Computed values

crystal & space group & theory & remark & result & lab value \\
\hline
LaBiHI2 & P-3m1 & r2SCAN & - & density 5.94 g/cm³; cohesive energy 3.40 eV/atom & - \\
K2HgTiO4 & Amm2, orthorhombic & at 0 K, r2SCAN+rVV10 & - & largest clamped Pockels coefficient r 23.11 pm/V; largest clamped n³r 176.9 pm/V; clamped n³r over the permittivity along the field in the best direction 15.03 pm/V & - \\
lacroixite (NaAl(PO4)F) & - & r2SCAN & - & net moment 0.00 μB per atom & - \\
SrPd2H5 & I4/mmm, tetragonal & r2SCAN & - & net moment 0.00 μB per atom & - \\
YHI2 & P6_3/mmc, hexagonal & r2SCAN's bands with HSE06's correction to the gap (with spin-orbit coupling) & - & computed band gap with spin-orbit coupling 3.50 eV & - \\
ordered Ta0.5Nb0.5Te2 & P2/m, monoclinic & r2SCAN+rVV10 & - & volume 27.3 Å³ per atom & - \\
Zr2AlC MAX phase & P6_3/mmc, hexagonal & r2SCAN & - & share of sunlight that a flat surface absorbs 50 %; plasmonic quality −ε1/ε2 at 450 nm 0.00; reflectance at 450 nm 47 %; contrast of the reflectance between polarisations at 450 nm 1 points & - \\
KTlCl2 & I4/mmm & r2SCAN+rVV10 & - & density 4.88 g/cm³; energy above competing phases 19 meV/atom; cohesive energy 3.21 eV/atom & - \\
Zr2CoIrBi2 & I-42d, tetragonal & r2SCAN+rVV10 & - & volume 20.9 Å³ per atom & - \\
PbSnS2 & P21/m & r2SCAN+rVV10 & - & density 6.39 g/cm³; energy above competing phases 15 meV/atom; cohesive energy 3.76 eV/atom & PbSnS2 (teallite, Pnma): density = 6.48 g/cm³ (from X-ray cell) \\
CuSe2Cl & P21/c & r2SCAN+rVV10 & - & hole mass in the heaviest direction 14.85 mₑ; holes' distance to the next band at their edge 0.07 eV; electrons' least distance to the next band, among the states near their edge 0.23 eV; holes' least distance to the next band, among the states near their edge 0.00 eV; hole mass in the lightest direction within the layers 1.00 mₑ; ratio of the heaviest to the lightest hole mass within the layers 1.4 & - \\
HfTi2Os3 & P4/mmm, tetragonal & r2SCAN & - & resistivity at 300 K 5.1 μΩ cm & - \\
NaPtSb & F-43m & the learned potential PET-MAD, at its own relaxed structure and not DFT's & - & volume in a learned potential, at its own relaxed structure 22.03 Å³ per atom; formation energy in a learned potential, at its own relaxed structures -0.369 eV per atom; energy above rivals in a learned potential, at its own relaxed structures 208 meV per atom & - \\
Ba2BiScO6 & Fm-3m, cubic & r2SCAN & - & change of the mean refractive index with pressure -3.06 10⁻³ per GPa; largest stress-optic coefficient 3.42 per TPa; largest acousto-optic figure of merit for longitudinal sound 1.59 10⁻¹⁵ s³/kg; largest Brillouin figure n⁷p²/ρv 61.3 10⁻⁹ m² s/kg & - \\
HfAuGa & F-43m, cubic & r2SCAN & - & net moment 0.00 μB per atom & - \\
RbCu2P & R-3m & r2SCAN & - & volume 21.8 Å³ per atom & - \\
Tl6SbI3 & Fm-3m, cubic & PBE & - & energy of formation -0.08 eV per atom & - \\
Ti2PoS3 & P-6m2, hexagonal & rev-vdW-DF2 & the magnetic order is undecided & net moment 0.18 μB per atom & - \\
Ca4MgSi2N6 & Fddd & DD-r2SCANH & - & computed band gap 4.44 eV & - \\
NaZn2InTe4 & I-42m & HSE06 & - & computed band gap 1.92 eV & - \\
Hg3Ta2O2F8 & P-1, triclinic & r2SCAN+rVV10 with independent particles and HSE06's gap, at long wavelengths & - & long-wave birefringence by independent particles 0.853; long-wave refractive index by independent particles 2.14 & - \\
NiFeP2S2 & P21/c & r2SCAN & - & net moment 0.00 μB per atom & - \\
tetragonal scheelite bismuth orthovanadate & I4_1/a, tetragonal & r2SCAN & - & energy of formation -2.12 eV per atom & - \\
Mg2PtTe2I4 & P-3m1, trigonal & vdW-DF3-opt2 & - & volume 31.5 Å³ per atom & - \\